Calculated properties

Q: What does vdW-DF-C09 give for KRb2Ag3O6 [P2/m]?
A: The ΔE_mix vs. Pmmm RbAgO2 and Pmmm KAgO2 is 2.554 meV per atom.